Calculated properties

a mean-field microkinetic model on RPBE//rev-vdW-DF2 (worse than guessing on published processes) run on thermal ALD of Ni2Al3 on Al-terminated Ni2Al3(10-11) from Ni(CH2CHCH2)2, then AlI3, then H2, doses: 10 Pa for 2 s then 100 Pa for 10 s then 100 Pa for 10 s, with 5 s purges (remark: this model missed its lab check; growth from the precursor alone may be false; the precursor already loosens a ligand as it lands; the model has no sink for the precursor's carbon, so any that stays limits growth; saturation is unsure, as dense layers rebuild the surface; no growth of Ni2Al3, with solid C favoured; that may be false, as this functional puts deposition too far uphill) finished: net Al GPC at 300 °C = -0.015 atoms/nm², net Ni GPC at 300 °C = -0.0098 atoms/nm²
r2SCAN+rVV10 run on bare (111)-oriented Ir, band of the C-H stretch of CH bonded to two C and Co (5 modes per cell) at the reacting site after the step CoCp(CO)2 → Co(C5H5)(CO)* + CO*, lateral cell size 1.0 nm² (remark: the product may have lower forms) finished: avg. bond length (stretching bonds) = 1.081 Å, interatomic force constant along the bond axis, from the Cartesian Hessian = 34.1 eV/Å²
r2SCAN+rVV10 run on (101) surface of α-cristobalite SiO₂ with 4.9 Q³ silanols per nm², reaction O-AlMeCl* + H → O-AlMe* + HCl (ligand's removal by a hydrogen atom; following O-H* + AlMe2Cl → O-AlMeCl* + CH4; the grafted Al is bonded to one O and one OH of the surface), periodic cell with a 1.63 nm² cross section finished: highest occupied orbital energy E_HOMO of the reacted slab (vacuum level at zero, any gaseous product desorbed) = -4.50 eV, lowest unoccupied eigenvalue of the final-state slab (E_vac = 0, any gas-phase product removed) = -2.34 eV, Δμz per cell (z outward, surface after the step minus surface before, any gaseous product removed) = 0.18 e Å
r2SCAN run on m-ZrO₂, Ga_Zr-Fᵢ associate, O site (3 × Zr, 2.05–2.16 Å), q = -2 finished: Bader charge of one O atom 1.6 Å from the defect center = -1.28 e, Bader charge of one Zr atom 2.0 Å from the defect center = 2.67 e, Bader charge of one O atom 2.0 Å from the defect center = -1.35 e, Bader charge of one Zr atom 2.1 Å from the defect center = 2.67 e, Bader charge of one O atom 2.2 Å from the defect center = -1.30 e, Bader charge of one O atom 2.6 Å from the defect center = -1.28 e
rev-vdW-DF2 run on otherwise H-saturated Si(110) surface, band of the Ge-H stretch of GeH bonded to Ge and two Si (one mode per cell) at the reacting site after the step PH3(g) → PH2* + H* (at two bonded surface atoms (bare Ge and bare Ge)), lateral cell size 1.3 nm² (remark: the product may have lower forms) finished: ω_harm = 1972 1/cm
PBEsol on r2SCAN+rVV10 geometries run on a shorted capacitor of tetragonal (P4mm) PbZr0.5Ti0.5O3 (001) between Pt(001) electrodes, 16 cation planes thick, ending in (Zr,Ti)O2 below and PbO above, ordered alloy, fcc Pt strained to fit the film, abrupt single-domain model (remark: not checked against measurements) finished: average electron barrier of the two contacts, poled up minus poled down = -0.11 eV, energy of the up-polarized state relative to the down-polarized state = -0.65 J m-2
PBEsol run on Pca2₁ ZrO₂:C (3.12% anion-site substitution, 3.12% of O sites vacant for charge compensation), fully relaxed (zero stress), Zr₃₂C₂O₆₀ supercell, single ferroelectric domain, Voigt axes 1 ∥ long lattice vector and 3 ∥ P counted from fluorite (remark: not checked against measurements) finished: elastic constant C11 = 346 GPa, elastic constant C22 = 383 GPa, elastic constant C33 = 380 GPa, elastic constant C23 = 134 GPa, elastic constant C13 = 115 GPa, elastic constant C12 = 141 GPa
r2SCAN+rVV10 on rev-vdW-DF2 geometries run on clean rutile GeO₂(110), ordered monolayer of the carboxylic acid C13H26O2 (R-COOH → RCOO* + H*, R = dodecyl, H* on a surface anion) (remark: not checked against measurements; sensitive to the slab's thickness; a small difference, which magnifies errors) finished: energy change per molecule added on taking the packing density from 2.80 to 3.74 per nm² (negative if energy is released) = -3.0 eV
PBE0-D3(BJ)//ωB97X-D3(BJ) run on the gas-phase dissociation Nb(tBu)F4 → NbF4 + tBu (remark: not checked against measurements) finished: 0 K bond dissociation energy = 1.89 eV
LAK on r2SCAN geometries run on cerium-doped In₂O₃ (Ia-3) containing 9.5×10²⁰ cm⁻³ of substitutional Ce_In (3.12% of that sublattice), periodically repeated neutral dopants, site with 6 O neighbors and point symmetry 2, r2SCAN lattice constants of the pristine host, no SOC (remark: not checked against measurements; another form is close in energy, and other methods may prefer it; dopant states pin the Fermi level, so the carrier count is an estimate) finished: EV(doped) − EV(undoped) with the host cores aligned = -0.039 eV, Bloch character retained by the valence band edge = 96 %, cerium character of the valence band edge = 0.4 %, VBM spin splitting (minority − majority) = 0.000 eV, change in CBM energy due to doping, with the host atom cores as reference = 0.104 eV, unfolded spectral weight of the conduction band minimum = 95 %
r2SCAN+rVV10 run on Hf₀.₇₅Zr₀.₂₅O₂:Mg (3.12 cat%) in the monoclinic P21/c phase with compensating V_O on 1.56% of sites, cell and ions relaxed to zero stress, single Hf₂₃Zr₈MgO₆₃ SQS cell finished: β angle = 99.3 °, volume per cation site = 34.44 Å^3
r2SCAN molecular dynamics run on InGaZnO₄, O recoil, layered, Ga/Zn ordered, cell edges b < a < c, bound to 1 Ga and 3 In, 182 atoms in the cell, 0 K, PKA direction some 3° off [001] (56° from the nearest bond direction), aimed 1.7 Å wide of the O atom 4.5 Å ahead, one 15.7 eV recoil trajectory (remark: may be off, as a trajectory didn't conserve energy well) finished: recoil atom displacement after 2.45 fs = 0.33 Å, recoil atom displacement after 4.09 fs = 0.55 Å, recoil atom displacement after 5.76 fs = 0.76 Å, recoil atom displacement after 8.37 fs = 1.07 Å, recoil atom displacement after 12.2 fs = 1.47 Å, recoil atom displacement after 18.96 fs = 2.06 Å
r2SCAN+rVV10//rev-vdW-DF2 run on SiI adsorbed on the Si-terminated HfSi(210) surface (b < c < a) (remark: the same calculation in rev-vdW-DF2 missed its lab check; some starts fell apart, so it may be short-lived) finished: E_form (ref. SiH₄(g), HI(g), H₂(g)) = -1.43 eV
one-shot HSE06 on r2SCAN+rVV10 orbitals and geometries run on free-standing θ-Al₂O₃(010) slab (C2/m) with 10 cation layers, 11.8 x 2.9 x 5.6 Å reference cell for hkl, uncovered surfaces (remark: not checked against measurements; the k-mesh can miss a band edge) finished: electron affinity χ (two-surface average) = 3.38 eV
HSE06 ΔSCF on r2SCAN+rVV10 geometries run on hydroxylated m-HfO₂(-111) with terminal and bridging OH coverages of 2.3 and 2.3 nm⁻², surface O atom (bonded to H and Hf, and to Si of the adsorbate; accepting an H bond from O; level with the adsorbate-free surface's top heavy atom) beside intact adsorbed SiH3(NEt2), coverage = 0.76/nm2 (remark: its lab check passed, but had no case like this) finished: BE(O 1s) relative to E_vac of the surface prior to adsorption (single-line experimental calibration) = 537.63 eV, O 1s CLS relative to the substrate component = 2.44 eV
r2SCAN run on MgZnO₂ (space group Pmc2₁, No. 26), Moᵢ center, chemically ordered alloy (remark: the guest may have taken a host atom's site; this charge state isn't settled) finished: dNN(Mo–O) at q = +4 = 1.80 Å
harmonic transition-state theory on RPBE//rev-vdW-DF2 run on Mo((CH₃)₃CN)2(N(CH₃)₂)2* → Mo(CH₃C(CH₂)(CH₃)N)((CH₃)₃CN)(N(CH₃)₂)2* + H* on Mo(110) with 5.7 CH₃/nm² preadsorbed, simulation cell of 1.75 nm² in the surface plane (remark: getting through the layer probably has a higher barrier; may be too fast, as any rise to the separated fragments isn't counted; the reactant is unbound in this method, so this means little) finished: log10 kf(200 °C) in s⁻¹ = -45.0, log10 kf(300 °C) in s⁻¹ = -36.2, log10 kf(400 °C) in s⁻¹ = -30.0
LAK on r2SCAN geometries run on a-GaZnO (Ga:Zn = 1:1), Ga atom (bonded to 4 O; 3.65 Å from the defect) at an O vacancy holding two H (charge 0; as two H on metals; the missing O was bonded to 2 Ga and 1 Zn; nearest metals Ga at 1.7 Å, Ga at 2.9 Å, Ga at 3.1 Å, Zn at 3.6 Å and Ga at 3.7 Å) (remark: such values missed their lab check; a learned potential made the glass; includes a lasting rearrangement of the glass) finished: gallium-71 quadrupolar coupling C_Q = -14.3 MHz
r2SCAN on r2SCAN+rVV10 geometries run on adsorbate-free CoSi₂(111) cut to expose an intact Si-Co-Si sandwich layer, O atom (bonded to W, and to Si of the surface) of intact adsorbed WOCl4, coverage = 0.91/nm2 (remark: partly dissociated, with a bond stretched by over 18%; at best metastable, as a reacted form is lower) finished: Bader effective charge of oxygen in the ground state = -1.22 e, final-state Bader charge of O, including the core-hole charge = -0.82 e, Bader electrons gained by the adsorbate upon core-hole creation (overestimates the charge transfer) = 0.77
RPBE on r2SCAN geometries run on Ti3SiC2 (space group P63/mmc), Mo migration by the vacancy mechanism, on Si's site, paired with a vacancy of Si (remark: not checked against measurements; activation energies built on it missed their lab check) finished: migration energy in the (001) plane = 0.93 eV, energy of the highest solute–vacancy exchange transition state above the lowest-energy solute–vacancy pair = 0.93 eV
RPBE//rev-vdW-DF2 run on the reaction Al(Me-amd)Cl2* → Al(Me-amd)Cl* + Cl* on Al/Cu-terminated θ-CuAl2(101), Me-amd: N,N'-dimethylacetamidinate (remark: this method puts whole depositions too far uphill) finished: ΔE of reaction with adsorbates at infinite separation = 0.00 eV
r2SCAN+rVV10 with HSE06 band edges run on alpha-GeSe (space group Pnma), Ba on Ge's site finished: stable dopant charge state q (the only one) = 0.00 e
B3LYP-D4/C-PCM run on second transition state of Si-O bond rupture in Si(OSiH₃)₃-OSiH₃, modelling SiO₂, by HF₂⁻(aq) with NH₄⁺(aq), 3 further explicit waters, etchant at 1 mol/L, its parts already together, associative path; at this point: Si-O breaks and 2 H transfers finished: Si-O bond distance (bond to the leaving group) = 1.903 Å, absolute value of the imaginary frequency = 582 1/cm
ωB97M-V//r2SCAN+rVV10 run on hydroxylated ZnO(10-10) (wurtzite) with 3.0 terminal OH, 3.0 bridging OH and 3.0 H₂O per square nanometre, reaction O-H* + Si2Cl6 → O-Si(SiCl3)Cl2* + HCl (first ligand exchange; SiCl3 = trichlorosilyl), 1.34 nm² slab cell (remark: r2SCAN+rVV10 missed its lab check on barriers; a barrierless path may exist; a lower path may exist) finished: apparent barrier referenced to separated reactants = -0.39 eV, reverse barrier relative to an intermediate state = 0.86 eV, effective energy barrier including the desorption step (largest climb from any state to any later state) = 0.35 eV
optB88-vdW//rev-vdW-DF2 run on reaction cyclo[C(CH3)N(CH3)SiH2N(CH3)]* → SiH2N(C(CH3)(NCH3))(CH3)* on Ni/Si-terminated NiSi(010) (axes b < a < c) (remark: the same calculation in rev-vdW-DF2 missed its lab check) finished: forward barrier Ea,fwd, referenced to the adsorbed reactant = 0.42 eV
LAK on r2SCAN geometries run on a-GaZnO (Ga:Zn = 1:2), Zn atom (bonded to 4 O; 3.19 Å from the defect) at interstitial H (charge +1; as a hydroxyl; nearest metals Zn at 2.4 Å, Zn at 2.5 Å, Zn at 2.6 Å, Zn at 3.2 Å and Zn at 3.2 Å) (remark: such values missed their lab check; a learned potential made the glass) finished: ⁶⁷Zn NMR quadrupolar coupling parameter C_Q = 21.2 MHz
HSE06 on r2SCAN geometries run on amorphous multicomponent oxide with In, Ga and Zn cations in a mole ratio of 1:4:1, O atom (bonded to 2 Ga and 1 Zn at 1.85 to 1.87 Å), defect-free quenched configuration #7 (remark: such values missed their lab check; a learned potential made the glass) finished: ¹⁷O quadrupole coupling C_Q (eQV_zz/h) = 4.46 MHz
PBEsol run on Cu (space group Fm-3m, No. 225), Zn solute atom at the (111) surface, non-reconstructed (557) slab, (100)-type close-packed steps, terraces 12.4 Å across, Zn line density 1/(7.6 Å) along the step, vs. Zn substituted for an outermost-layer Cu atom at mid-terrace (remark: not checked against measurements) finished: substitutional site energy at a step-edge Cu position = -0.06 eV, site energy E_site of an impurity substituting for an outermost-layer Cu atom at the bottom of the step = 0.10 eV, E_site (solute adatom attached to the step, μ_Cu = E_bulk per atom) = 0.13 eV, site energy of the solute adsorbed on the terrace, with a bulk reservoir for the extra copper atom = 0.71 eV
r2SCAN on HSE06 geometries run on wurtzite AlN (space group P6₃mc, No. 186), Mg_Al-Zn_Al associate, charge +1, spin 3/2, about C1 symmetry, nucleus: Al with 4 N at 1.87 to 1.91 Å, 1.91 Å from the atom with the most spin, mean of 2 alike (remark: the ground state is unsure; the isotropic part lacks core polarization) finished: isotropic component of the aluminum-27 hyperfine interaction = -7.45 MHz, ²⁷Al dipolar hyperfine coupling b (A∥ = a_iso + 2b) = 0.26 MHz
B3LYP-D4/C-PCM run on aqueous Ge(GeH3)(OH)2-OGeH3, before any attack on the bond shown by the dash finished: Ge-O bond distance (bond to the leaving group) = 1.791 Å
optB88-vdW//rev-vdW-DF2 run on the reaction Ru(C2H5)Cp(CO)* → Ru(C2H5)(Cp)* + CO* on Ru(10-15) (remark: the same calculation in rev-vdW-DF2 missed its lab check; an adsorbate's ring lies on the surface, and has nearly left its metal) finished: forward barrier Ea,fwd, referenced to the adsorbed reactant = 0.08 eV
ωB97X-D3(BJ) run on gas-phase reaction Hf(N(CH3)2)3Cp + cyclo[CH2SiH2CH2SiH2] → Hf(CH2SiH2CH2SiH2(cyclo[CHCHCHCHCH]))(N(CH3)2)3, second reactant: a molecular model of a carbosilane ring of two Si; surface modeled: a low-k organosilicate finished: charge on the hafnium centre in the product by Hirshfeld partitioning = 0.68 e, Hirshfeld charge of the reaction-site Si atom in the product = 0.33 e